Simulation summary

ZrPd2Cu(100) surface [Pmmn], thickness t = 4.6 Å; PBEsol; surface energy: 1.70 J/m²